Calculated properties

Q: What does MACE-MPA-0 (machine-learned potential) give for SnPtAlLi (F-43m, No. 216)?
A: The polycrystalline P-wave velocity is 3.381 km s⁻¹, the vt (polycrystal) is 1.018 km s⁻¹ and the Debye temperature (elastic) is 135.5 K.

Task: estimate the SevenNet-l3i5 (machine-learned potential) result for L21 AlRu2Ti.
Answer: polycrystalline P-wave velocity 5.493 km s⁻¹, vt (polycrystal) 2.433 km s⁻¹ and Debye temperature (elastic) 337.9 K